First-principles data

YbNi4Cd in F-43m, Fe substituting for Ni, 1 in 16 by OFR2 (remark: doubtful; 4f moments left out) => near-Fermi-level density of states (DOS, window half-width ≈ 0.4 eV) 1.004 states/eV per atom, net magnetic moment of the simulation cell (spin only) 5.643 μB
quaternary Heusler TiFeCoSn, neutral antisite Fe on the Ti sublattice (Fe_Ti), 32-atom host supercell by GGA-PBEsol => average outward displacement of the defect's nearest neighbors -0.011 Å, largest displacement of a host atom 0.029 Å
WMo2VTe8 (tungsten molybdenum vanadium telluride) in P3m1, no. 156, neutral Te self-interstitial (Te_i), 36-atom host supercell by HSE => net magnetic moment of the simulation cell (spin only) 3 μB, maximum atom-resolved spin moment 1.567 μB
Ti-Pt-Zn compound Ti3Pt2Zn in Pmma, no. 51, vanadium atom occupying a Ti lattice site (next to 4 Pt, 4 Ti and 4 Zn), substitution level 1/12 by HSE => near-Fermi-level density of states (DOS, window half-width ≈ 0.4 eV) 0.361 states/eV per atom, spin polarization P close to the Fermi level 9.69 %, maximum atom-resolved spin moment 2.244 μB
Nb-Pd-Ag compound NbPd14Ag in P4/mmm, no. 123, Zn atom occupying a Pd lattice site (Zn_Pd) (site 1 of 5), substitution level 1/28 by GGA-PBEsol => near-Fermi-level density of states (DOS, window half-width ≈ 0.4 eV) 1.026 states/eV per atom
Ta3Mo in Pmma, (001) surface, 9.2 Å film by SCAN+rVV10 => vacuum work function 4.93 eV
TaMoW2Se8 (tantalum molybdenum tungsten selenide) in Pmm2, no. 25 by DFT-LDA => near-Fermi-level density of states (DOS, window half-width ≈ 0.4 eV) 0.291 states/eV per atom
BaSrMgAs2 (barium strontium magnesium arsenide) in Cmc21, no. 36, (100) slab, t_film = 9.0 Å by PET-OMAD-S (machine-learned potential) => surface energy σ 0.79 J/m²
Ti-Rh compound TiRh7 in Fm-3m, no. 225, Zr atom occupying a Ti lattice site (Zr_Ti), substitution level 1/4 by r2SCAN+SOC => substitution energy -0.14 eV
Mg-Y-Pd-Al compound MgY2Pd3Al4 in P-4m2, no. 115, Pt atom occupying a Pd lattice site (Pt_Pd) (8-fold site), substitution level 1/12 by r²SCAN => near-Fermi-level density of states (DOS, window half-width ≈ 0.4 eV) 0.547 states/eV per atom
Zr-Ni-Ga compound ZrNi4Ga in F-43m, no. 216, neutral Ni vacancy defect (Vac_Ni), 24-atom host supercell by HSE => near-Fermi-level density of states (DOS, window half-width ≈ 0.4 eV) 0.485 states/eV per atom
CdZn2Te3 (cadmium zinc telluride) in Cmc21, no. 36, Bi atom occupying a Te lattice site (Bi_Te) (next to 1 Cd and 3 Zn), substitution level 1/18 by GGA-PBEsol (remark: doubtful) => net magnetic moment of the simulation cell (spin only) 0.445 μB, maximum atom-resolved spin moment 0.072 μB
Sc5TiAs6 (scandium titanium arsenide) in C2/m, no. 12, (010) slab, t_film = 5.7 Å by r²SCAN => mean distance to the closest neighbouring atom 2.658 Å, vertical distance between the film's topmost and bottommost nuclei 3.972 Å, shortest interatomic distance d_min 2.605 Å
Sc3HfSn2C2 (scandium hafnium tin carbide) in P3m1, no. 156 by optB88-vdW => near-Fermi-level density of states (DOS, window half-width ≈ 0.2 eV) 0.349 states/eV per atom
Cu-Pd-Au-Sn compound Cu4Pd2AuSn in Amm2, no. 38 by DFT-LDA (remark: doubtful: it includes the strain energy of another functional's geometry) => energy of mixing ΔE_mix (reference states: Cu6AuSn and Pd6AuSn, both in space group P-6m2) -64.97 meV atom⁻¹
Cu3Si (copper silicide) in Pmmn, no. 59, Fe atom occupying a Cu lattice site (Fe_Cu) (site 1 of 2), substitution level 1/24 by HSE => near-Fermi-level density of states (DOS, window half-width ≈ 0.4 eV) 0.217 states/eV per atom, spin polarization P close to the Fermi level -1.56 %, net magnetic moment of the simulation cell (spin only) 2.683 μB, maximum atom-resolved spin moment 2.810 μB
BeZn8Te9 (beryllium zinc telluride) in R3m, no. 160, large pair separation by GGA-PBEsol => pair interaction energy (negative = attractive) -0.049 eV
Hf-Cu-Zn compound HfCu4Zn4 in I4/mmm, no. 139, (110) slab, t_film = 11.9 Å by DFT-LDA => vacuum work function 4.73 eV
Co1 K5 O2 Se1 in P4/mmm, no. 123, neutral O vacancy defect (Vac_O), 36-atom host supercell by EV93 => net magnetic moment of the simulation cell (spin only) 8.005 μB, maximum atom-resolved spin moment 1.994 μB
Al1 Ca4 Ga1 Ir2 Rh2 in C2, no. 5 by HSE12s => mean atomic volume 20.3 Å3/atom
kotulskite (PdTe) in P63/mmc, no. 194, (10-10) slab, t_film = 10.8 Å by GGA-PBEsol => surface energy σ 0.56 J/m²
NiO in P42/mmc by r²SCAN => a-axis length 2.789 Å, c-axis length 4.960 Å, ρ 6.428 g/cc, mean distance to the closest neighbouring atom 1.866 Å, mean bond length at the Ni site for 4-fold coordination 1.866 Å [experiment: NiO (NaCl type, Fm-3m): density 6.8 g/cm³ (pycnometry)]
SrMgAu2Ge2 (strontium magnesium gold germanide) in C2/m, no. 12, Cu atom occupying an Au lattice site (Cu_Au), substitution level 1/8 by r²SCAN => near-Fermi-level density of states (DOS, window half-width ≈ 0.4 eV) 0.380 states/eV per atom
InAl3N2P2 in P3m1 by GGA-PBEsol => near-Fermi-level density of states (DOS, window half-width ≈ 0.2 eV) 0.100 states/eV per atom, Hill shear modulus 45.99 GPa, Hill-averaged Young's modulus 120.6 GPa, elastic modulus C11 157.8 GPa, elastic modulus C12 70.21 GPa, elastic modulus C13 69.71 GPa
Pb3 Se1 Sn3 Te5 in P2/m, no. 10 by r²SCAN => formation energy -0.40 eV atom⁻¹
GaB4P5 in Imm2, neutral F interstitial, 30-atom cell, from the pure elements by HSE (remark: doubtful: it includes the strain energy of another functional's geometry) => formation energy 0.84 eV
ScInS2 (scandium indium sulfide) in R-3m, no. 166 by HSE => formation energy -1.44 eV atom⁻¹
MgZn2S3 (magnesium zinc sulfide) in Cm, no. 8, In atom occupying a Zn lattice site (In_Zn), substitution level 1/10 by r²SCAN => net magnetic moment of the simulation cell (spin only) 0.999 μB, maximum atom-resolved spin moment 0.250 μB
RhGaSe3 (rhodium gallium selenide), Zn atom occupying a Ga lattice site (Zn_Ga) in a sheet, substitution level 1/4 by HSE12s (remark: doubtful: the run may have ended in a false, metastable or unconverged electronic or spin state) => theoretical largest gap near E_F 1.537 eV, net magnetic moment of the simulation cell (spin only) 0.000 μB, maximum atom-resolved spin moment 0.000 μB
Ca-Au-Sn compound Ca3Au4Sn in R-3m, no. 166, Pt atom occupying an Au lattice site (Pt_Au) (14-fold site), substitution level 1/16 by r2SCAN+SOC => near-Fermi-level density of states (DOS, window half-width ≈ 0.4 eV) 0.380 states/eV per atom
Mo-Pd-Al compound MoPd6Al in P4/mmm, no. 123, W atom occupying a Mo lattice site (W_Mo), substitution level 1/4 by r²SCAN => a-axis length 3.888 Å, c-axis length 7.791 Å, avg. dopant–NN distance (12 neighbors) 2.729 Å, relative variation of the volume per atom 0.029 %
Ir1 Si1 Te1 in P21/c, no. 14, (100) slab, t_film = 17.3 Å by HSE => conduction band minimum below the vacuum level 4.56 eV